{"formula": "intermetallic CaIrSn", "sg": "P-62m", "case": "(10-10) surface, 6.2 Å film", "xc": "DFT (r2SCAN)", "avg. NN distance rNN [Å]": 2.729, "geometric slab thickness excluding atomic radii [Å]": 5.036, "shortest interatomic distance d_min [Å]": 2.597}
{"formula": "MgZn4Se4Te", "sg": "Imm2", "case": "(010) surface, 4.1 Å film", "xc": "hybrid DFT (HSE06)", "avg. NN distance rNN [Å]": 2.420, "geometric slab thickness excluding atomic radii [Å]": 2.759, "shortest interatomic distance d_min [Å]": 2.373}
{"formula": "Ag₂CdSiSSe₃", "sg": "Cm", "case": "(010) surface, 8.2 Å film", "xc": "hybrid DFT (HSE06)", "avg. NN distance rNN [Å]": 2.364, "geometric slab thickness excluding atomic radii [Å]": 8.180, "shortest interatomic distance d_min [Å]": 2.205}
{"formula": "Ba2SrMg", "sg": "P4mm", "case": "(110) surface, 6.0 Å film", "xc": "DFT (r2SCAN)", "avg. NN distance rNN [Å]": 3.718, "geometric slab thickness excluding atomic radii [Å]": 3.221, "shortest interatomic distance d_min [Å]": 3.425}
{"formula": "intermetallic Pd₃Ni", "sg": "I4/mmm", "case": "(100) surface, 3.8 Å film", "xc": "DFT-PBEsol", "avg. NN distance rNN [Å]": 2.528, "geometric slab thickness excluding atomic radii [Å]": 2.245, "shortest interatomic distance d_min [Å]": 2.508}
{"formula": "strontium gold nitride (Sr₂AuN)", "sg": "R3m", "case": "(11-20) surface, 5.7 Å film", "xc": "DFT (r2SCAN)", "avg. NN distance rNN [Å]": 2.541, "geometric slab thickness excluding atomic radii [Å]": 3.919, "shortest interatomic distance d_min [Å]": 2.321}
{"formula": "V8AlGe2", "sg": "C2/m", "case": "(001) surface, 11.2 Å film", "xc": "DFT-PBEsol", "avg. NN distance rNN [Å]": 2.457, "geometric slab thickness excluding atomic radii [Å]": 10.46, "shortest interatomic distance d_min [Å]": 2.368}
{"formula": "intermetallic CaAg₃Ga₃", "sg": "P2₁/m", "case": "(010) surface, 6.5 Å film", "xc": "DFT-PBEsol", "avg. NN distance rNN [Å]": 2.690, "geometric slab thickness excluding atomic radii [Å]": 4.888, "shortest interatomic distance d_min [Å]": 2.577}
{"formula": "intermetallic WPtNi", "sg": "I4mm", "case": "(100) surface, 4.1 Å film", "xc": "DFT (r2SCAN)", "avg. NN distance rNN [Å]": 2.498, "geometric slab thickness excluding atomic radii [Å]": 3.097, "shortest interatomic distance d_min [Å]": 2.287}
{"formula": "intermetallic Ta₅Mo₄Ni", "sg": "P4/mmm", "case": "(101) surface, 9.4 Å film", "xc": "DFT (r2SCAN)", "avg. NN distance rNN [Å]": 2.628, "geometric slab thickness excluding atomic radii [Å]": 8.445, "shortest interatomic distance d_min [Å]": 2.534}
{"formula": "hafnium zinc oxide (Hf₃ZnO)", "sg": "Cmcm", "case": "(110) surface, 6.4 Å film", "xc": "DFT (r2SCAN)", "avg. NN distance rNN [Å]": 2.277, "geometric slab thickness excluding atomic radii [Å]": 5.256, "shortest interatomic distance d_min [Å]": 2.097}
{"formula": "intermetallic V₂Mo", "case": "(110)-oriented slab, about 11 Å thick, with Si for the outermost V", "xc": "DFT-PBEsol", "avg. NN distance rNN [Å]": 2.535, "thickness d from the bottommost to the topmost atom [Å]": 8.393, "minimum distance d_min from a substitution site to any atom in the rest of the slab [Å]": 2.518}
{"formula": "beryllium zinc telluride (BeZnTe₂)", "case": "(010)-oriented slab, about 8 Å thick ({11-20} on the underlying hexagonal axes), with Se for the outermost Te", "xc": "DFT-PBEsol", "avg. NN distance rNN [Å]": 2.337, "thickness d from the bottommost to the topmost atom [Å]": 6.250, "minimum distance d_min from a substitution site to any atom in the rest of the slab [Å]": 2.129}
{"formula": "intermetallic Pd₅Au", "sg": "C2/m", "case": "(100) surface, 11.3 Å film", "xc": "DFT (r2SCAN)", "avg. NN distance rNN [Å]": 2.770, "geometric slab thickness excluding atomic radii [Å]": 9.263, "shortest interatomic distance d_min [Å]": 2.756}
{"formula": "ZrTa5C6", "sg": "Cmmm", "case": "(010) surface, 6.7 Å film", "xc": "DFT (r2SCAN)", "avg. NN distance rNN [Å]": 2.180, "geometric slab thickness excluding atomic radii [Å]": 4.705, "shortest interatomic distance d_min [Å]": 2.098}
{"formula": "intermetallic PtNi₆", "sg": "R-3m", "case": "(11-20) surface, 6.4 Å film", "xc": "DFT-PBEsol", "avg. NN distance rNN [Å]": 2.372, "geometric slab thickness excluding atomic radii [Å]": 5.434, "shortest interatomic distance d_min [Å]": 2.320}